| compound | system | functional | remark | result |
|---|---|---|---|---|
| amorphous In-Zn-O with In:Zn = 1:5 | O atom (bonded to 2 In and 2 Zn; 3.22 Å from the defect) at an O vacancy holding one H (charge +1; as H on metal; the missing O was bonded to 4 Zn; nearest metals Zn at 1.9 Å, Zn at 2.0 Å, Zn at 2.1 Å, Zn at 2.1 Å and Zn at 3.5 Å) | LAK on r2SCAN geometries | such values missed their lab check; a learned potential made the glass | oxygen-17 quadrupolar coupling C_Q 2.63 MHz |
| amorphous In-Ga-Zn oxide (In:Ga:Zn = 3:1:1) | O atom (bonded to 3 In and 1 Zn; 3.87 Å from the defect) at an O vacancy (charge 0; the missing O was bonded to 4 In; nearest metals In at 1.9 Å, In at 2.3 Å, In at 2.6 Å, In at 2.6 Å and In at 2.8 Å) | HSE06 on r2SCAN geometries | such values missed their lab check; a learned potential made the glass; it may ionize in a larger cell | oxygen-17 quadrupolar coupling C_Q 3.69 MHz |
| amorphous In-Ga oxide (In:Ga = 1:1) | O atom (bonded to 4 In; to 3 In without the defect; 2.80 Å from the defect) at an O vacancy holding one H (charge +1; as H on metal; the missing O was bonded to 3 In and 1 Ga; nearest metals In at 2.5 Å, In at 2.5 Å, In at 2.7 Å, Ga at 2.7 Å and In at 3.0 Å) | HSE06 on r2SCAN geometries | such values missed their lab check; a learned potential made the glass; includes a lasting rearrangement of the glass; the sign means little, as η is near 1 | oxygen-17 quadrupolar coupling C_Q -2.63 MHz |
| amorphous In-Ga-O with In:Ga = 1:2 | O atom (bonded to 1 In and 2 Ga at 1.85 to 2.17 Å), defect-free, melt-quenched sample 4 | LAK on r2SCAN geometries | such values missed their lab check; a learned potential made the glass | oxygen-17 quadrupolar coupling C_Q 4.81 MHz |
| amorphous In-Ga-Zn oxide (In:Ga:Zn = 1:1:4) | O atom (bonded to 1 Ga and 2 Zn; 3.73 Å from the defect) at interstitial H (charge +1; as a hydroxyl; nearest metals Zn at 2.4 Å, Ga at 2.4 Å, Zn at 2.6 Å, In at 2.7 Å and Ga at 3.3 Å) | HSE06 on r2SCAN geometries | such values missed their lab check; a learned potential made the glass; includes a lasting rearrangement of the glass | oxygen-17 quadrupolar coupling C_Q 4.60 MHz |
| amorphous 1:4:1 indium-gallium-zinc oxide | O atom (bonded to 3 Ga; 2.43 Å from the defect) at interstitial H (charge -1; as H on metal; nearest metals Ga at 1.6 Å, Ga at 1.6 Å, Ga at 2.5 Å, Ga at 3.1 Å and Ga at 3.3 Å) | HSE06 on r2SCAN geometries | such values missed their lab check; a learned potential made the glass; usually not the lowest form at this charge; includes a lasting rearrangement of the glass | oxygen-17 quadrupolar coupling C_Q -2.94 MHz |
| amorphous Ga-Zn-O with Ga:Zn = 1:2 | O atom (bonded to 3 Ga; 3.36 Å from the defect) at an O vacancy (charge +2; the missing O was bonded to 1 Ga and 3 Zn; nearest metals Zn at 2.5 Å, Zn at 2.7 Å, Zn at 2.8 Å, Zn at 2.9 Å and Ga at 3.0 Å) | r2SCAN meta-GGA | such values missed their lab check; a learned potential made the glass; includes a lasting rearrangement of the glass | oxygen-17 quadrupolar coupling C_Q 6.11 MHz; quadrupolar asymmetry 0.29 |
| amorphous Ga-Zn oxide (Ga:Zn = 5:1) | O atom (bonded to 3 Ga; 2.62 Å from the defect) at an O vacancy (charge +2; the missing O was bonded to 3 Ga; nearest metals Ga at 2.3 Å, Ga at 2.3 Å, Ga at 2.9 Å, Ga at 3.0 Å and Zn at 3.3 Å) | r2SCAN meta-GGA | such values missed their lab check; a learned potential made the glass; includes a lasting rearrangement of the glass | oxygen-17 quadrupolar coupling C_Q 5.41 MHz; quadrupolar asymmetry 0.36 |
| amorphous 5:1:6 indium-gallium-zinc oxide | O atom (bonded to 1 In and 3 Zn; 3.63 Å from the defect) at interstitial H (charge -1; as a hydroxyl; nearest metals Zn at 2.5 Å, Zn at 2.6 Å, Ga at 2.7 Å, In at 2.7 Å and In at 2.8 Å) | HSE06 on r2SCAN geometries | such values missed their lab check; a learned potential made the glass; it may ionize in a larger cell; metals trap two of the electrons, and in HSE06 such forms are almost never as stable as charge +1; includes a lasting rearrangement of the glass | oxygen-17 quadrupolar coupling C_Q 3.22 MHz |
| amorphous Ga-Zn oxide (Ga:Zn = 2:1) | O atom (neighbours Ga at 1.79 Å (which has 4 O), Ga at 1.95 Å (4 O), Zn at 1.99 Å (4 O); 2.53 Å from the defect) at an O vacancy holding one H (charge -1; as H on metal; the missing O was bonded to 3 Ga; nearest metals Ga at 1.5 Å, Ga at 2.0 Å, Zn at 2.7 Å, Ga at 2.8 Å and Zn at 3.4 Å) | r2SCAN meta-GGA | such values missed their lab check; a learned potential made the glass; metals trap two of the electrons | oxygen-17 quadrupolar coupling C_Q 5.97 MHz; quadrupolar asymmetry 0.51 |
| amorphous In-Ga-O with In:Ga = 1:5 | O atom (bonded to 2 Ga at 1.79 Å), defect-free, melt-quenched sample 3 | r2SCAN with semicore states | such values missed their lab check; a learned potential made the glass | oxygen-17 quadrupolar coupling C_Q 5.45 MHz |
| amorphous 2:3:1 indium-gallium-zinc oxide | O atom (bonded to 2 In and 1 Ga at 1.86 to 2.14 Å) (the 3rd highest in coupling of 3 such), defect-free, melt-quenched sample 3 | LAK on r2SCAN geometries | such values missed their lab check; a learned potential made the glass | oxygen-17 quadrupolar coupling C_Q 3.62 MHz |
| low-density amorphous InGaZnO<sub>4</sub> (5.53 g/cm³) | O atom (bonded to 3 In and 1 Zn; 3.16 Å from the defect) at an O vacancy holding two H (charge 0; as two H on metals; the missing O was bonded to 3 In and 1 Ga; nearest metals Ga at 1.9 Å, In at 2.3 Å, In at 2.4 Å, In at 2.8 Å and Zn at 3.3 Å) | r2SCAN meta-GGA | such values missed their lab check; a learned potential made the glass; includes a lasting rearrangement of the glass | oxygen-17 quadrupolar coupling C_Q -1.80 MHz; quadrupolar asymmetry 0.09 |
| amorphous 10:1:1 indium-gallium-zinc oxide | O atom (bonded to 2 In, 1 Ga and 1 Zn; 3.01 Å from the defect) at an O vacancy holding one H (charge +1; as H on metal; the missing O was bonded to 2 In and 1 Ga; nearest metals Ga at 2.0 Å, In at 2.3 Å, In at 2.7 Å, Zn at 3.7 Å and Ga at 3.8 Å) | HSE06 on r2SCAN geometries | such values missed their lab check; a learned potential made the glass | oxygen-17 quadrupolar coupling C_Q -2.63 MHz |
| amorphous 2:1:1 indium-gallium-zinc oxide | O atom (bonded to 1 In, 1 Ga and 1 Zn; 2.51 Å from the defect) at an O vacancy holding one H (charge +1; as H on metal; the missing O was bonded to 1 In and 2 Ga; nearest metals Ga at 1.7 Å, Ga at 2.2 Å, In at 2.3 Å, In at 3.0 Å and Zn at 3.4 Å) | r2SCAN meta-GGA | such values missed their lab check; a learned potential made the glass | oxygen-17 quadrupolar coupling C_Q -3.04 MHz; quadrupolar asymmetry 0.77 |
| amorphous In-Ga-O with In:Ga = 2:1 | O atom (bonded to 2 In and 1 Ga; 3.36 Å from the defect) at an O vacancy holding two H (charge 0; as two H on metals; the missing O was bonded to 2 In and 1 Ga; nearest metals Ga at 1.9 Å, In at 2.0 Å, In at 2.1 Å, In at 3.4 Å and In at 3.8 Å) | HSE06 on r2SCAN geometries | such values missed their lab check; a learned potential made the glass; the structure isn't a minimum in HSE06; includes a lasting rearrangement of the glass | oxygen-17 quadrupolar coupling C_Q 4.86 MHz |